Computed values

Calculations on a Ga atom (neighbours O at 1.80, 1.81 and 1.82 Å; nearest metal Zn at 2.96 Å; 1.92 Å from the defect) at an O vacancy (charge +1; the missing O was bonded to 2 In, 1 Ga and 1 Zn; nearest metals Zn at 1.7 Å, Ga at 1.9 Å, In at 2.3 Å, In at 2.7 Å and Zn at 3.8 Å) in low-density a-InGaZnO4 (ρ = 5.53 g/cm³) with HSE06 on r2SCAN geometries (remark: not checked against measurements; a learned potential made the glass; this method's Ga and In couplings were 30 to 70% too small in two measured radicals; the isotropic part lacks core polarization; this form is never the stable one in HSE06) yield an isotropic component of the ⁶⁹Ga hyperfine coupling tensor of 183 MHz, a principal value of A(⁶⁹Ga) with the smallest magnitude of 154 MHz, a gallium-69 principal hyperfine parameter A of intermediate magnitude of 155 MHz and a largest-magnitude ⁶⁹Ga A-tensor principal component of 241 MHz. With HSE06, we obtain for interstitial Mn in 4H-SiC in P63mc (with the pure elements as reservoirs) (remark: a lower state may be missing; a hybrid suits this metal reservoir poorly; not checked against measurements) a midgap formation energy of 5.02 eV, a thermodynamically stable charge state at E_F = E_VBM + E_g/2 of 1 e, a formation energy at the VBM for charge state +2 of 2.49 eV, a formation energy at the VBM for charge state +1 of 3.45 eV, a formation energy at the VBM for charge state 0 of 6.01 eV and a formation energy at the VBM for charge state -1 of 8.75 eV. Calculations on an interstitial Zn atom (Zn_i) in wurtzite aluminum nitride (charge +2, no free-carrier scattering, 1e20 defects/cm³, averaged over directions) with PBEsol (partly with r2SCAN force constants) + T-matrix and Boltzmann transport (remark: the same calculation in r2SCAN missed its lab check on dopants that give free carriers; the defect's scattering is probably a little low) yield a phonon heat conductivity at a temperature of 200 K of 149 W/mK, a phonon heat conductivity at a temperature of 400 K of 88.5 W/mK and a phonon heat conductivity at a temperature of 600 K of 65.7 W/mK. Calculations on the reaction RuO4 → RuO3* + O* at a full inhibitor layer of acetic acid (bound by AcOH → C2H3O2* + ½ H2; 7.6 per nm²) on bare ruthenium(0001) (1.57 nm² cell, gas at 10 Pa) with transition-state theory on optB88-vdW//r2SCAN+rVV10 (remark: not checked against measurements; each molecule is taken to wait as the bound ion; no saddle was found; the adsorbed precursor is ionized, so this holds only at about one per cell; the inhibitors move aside, over an unknown barrier; the product can fall back, so it assumes a further step that takes 1 s; the products lie above the transition state; with estimated vibrations) yield a base-10 logarithm of the per-site net rate in s⁻¹ at 150 °C, assuming no competing reactions of -21.2, a base-10 logarithm of the per-site net rate in s⁻¹ at 250 °C, assuming no competing reactions of -18.5 and a base-10 logarithm of the per-site net rate in s⁻¹ at 350 °C, assuming no competing reactions of -17.6. Calculations on O-deficient Y-doped monoclinic ZrO2 (P21/c), 6.25% of cations replaced by Y, 1.56% of O sites vacant to balance the dopant and 1.56% more vacant and uncompensated (stress-free, one quasi-random Zr30Y2O62 cell) with LDA (remark: not checked against measurements) yield a computed bandgap energy (counting any defect levels) of 1.39 eV. Calculations on a Zn atom (bonded to 3 O; 3.74 Å from the defect) at an O vacancy (charge 0; the missing O was bonded to 1 In, 1 Ga and 1 Zn; nearest metals In at 1.1 Å, Zn at 1.8 Å, Ga at 2.9 Å, Zn at 3.1 Å and Zn at 3.3 Å) in amorphous InGaZnO_x (In/Ga/Zn molar ratio 1/1/4) with LAK on r2SCAN geometries (remark: such values missed their lab check; a learned potential made the glass) yield a zinc-67 quadrupolar coupling C_Q of 54.6 MHz. Calculations on the aqueous-phase reaction between HF and SiF3(OGe(OH)3) producing SiF4 and Ge(OH)4 (undissociated molecules at 1 mol/L in pure water, no explicit solvent) with ωB97M-V/C-PCM//B3LYP-D4 (remark: checked against only a few measurements) yield a Gibbs free energy of reaction at 25 °C of -12.3 kJ mol⁻¹. Calculations on one Y atom on free-standing graphene with a trivacancy (where it lands) with r2SCAN+rVV10 (remark: this method missed its lab check) yield an out-of-plane distance from the center plane of the sheet of 0.99 Å. With r2SCAN, we obtain for an O atom (bonded to 3 In and 1 Zn; 3.22 Å from the defect) at interstitial H (charge -1; as a hydroxyl; nearest metals Ga at 2.7 Å, In at 2.7 Å, In at 2.8 Å, In at 2.9 Å and In at 3.1 Å) in amorphous InGaZnO_x (In/Ga/Zn molar ratio 2/2/1) (remark: not checked against measurements; a learned potential made the glass; metals trap two of the electrons, and in HSE06 such forms are almost never as stable as charge +1; without the cell's charged background, about 0.2 eV higher per unit of positive charge; with the core hole its sign may differ) an initial-state O 1s binding energy relative to the average for oxygen in the defect-free film of -0.17 eV and an O 1s binding energy shift without final-state effects, relative to the same atom in the absence of the defect of 0.25 eV. Calculations on H2O2-induced Hf–N bond breaking without O–O dissociation at an oxidized hafnium nitride surface in water (cluster model: Hf(OH)3-NH2) (3 further explicit waters, etchant at 1 mol/L, a path on which the metal first binds the new group) with PBE0-D3(BJ)/SMD//B3LYP-D4 (remark: this method missed its lab check; the change with temperature is unreliable; the metal has fewer neighbors than in many solids, so may react far more easily than its film; the metal may hold too few waters; ωB97M-V's barriers on metals are below measured ones) yield a log10(k_Eyring/s⁻¹) per bond at 80 °C with 1 mol/L etchant of 5.7. With RPBE, we obtain for an interstitial N atom (N_i) in zirconium trialuminide in Pm-3m (remark: not checked against measurements) a formation energy relative to the most stable N site in the extreme Al-rich limit, where a native defect has zero formation energy of 0.33 eV, a formation energy relative to the most stable N site in the extreme Zr-rich limit, where a native defect has zero formation energy of 0.18 eV and a ΔE_f relative to the most stable N site (midpoint chemical potentials) of 0.00 eV. With RPBE//r2SCAN+rVV10, we obtain for the surface obtained from bare monoclinic HfO2(-111) by removing 5.3 O per nm² and filling the vacated sites with S (1.31 nm² cell) a ΔE_vac vs. the unmodified surface (referenced to the potential deep in the slab) of 1.39 eV. Calculations on perovskite (CaTiO3)_8 containing 7 substitutional Sn at Ti positions (one quasi-random cell, stress-free) with r2SCAN+rVV10 (remark: not checked against measurements) yield a total energy relative to the perovskite end members (0.125 CaTiO3 + 0.875 CaSnO3) of 20.9 meV per formula unit. With r2SCAN, we obtain for the Σ11 (332)[1-10] symmetric tilt grain boundary in diamond-cubic Ge (remark: not checked against measurements; may depend on the cell's size) a Griffith work of fracture to the crystal's plain, relaxed surfaces of 2.13 J/m2. With PBEsol ΔSCF on r2SCAN+rVV10 geometries, we obtain for an O atom (in C6H18N3O3Sn; bonded to 2 O) of the adsorbed product of the step O-Sn(NMe2)3* + O3 → O-Sn(NMe2)2(NMeCH2-OOOH)* (earlier: Sn(NMe2)4 binds at O-H and loses NMe2 as HNMe2) on (101)-oriented α-cristobalite SiO2 with a single-silanol surface concentration of 4.9 × 10¹⁴ cm⁻² (coverage 0.61 per nm²) (remark: not checked against measurements; the product may have lower forms; less sure, as electrons probably drifted into a level that the hole pulls down) a core-level O 1s binding-energy shift (relative to O bonded to 2 O in gaseous O3) of -6.28 eV. With r2SCAN + transition-state theory, we obtain for oxygen vacancy in amorphous indium–zinc oxide (In:Zn atomic ratio 1:5) (mean over samples) (remark: a learned potential made the glass; not checked against measurements) a log10 D (cm²/s) at 100 °C, E_F at the CBM, with trapping in charge state 0 of -17.3, a log10 D (cm²/s) at 200 °C, E_F at the CBM, with trapping in charge state 0 of -13.9, a log10 D (cm²/s) at 300 °C, E_F at the CBM, with trapping in charge state 0 of -11.7 and a log10 D (cm²/s) at 400 °C, E_F at the CBM, with trapping in charge state 0 of -10.1.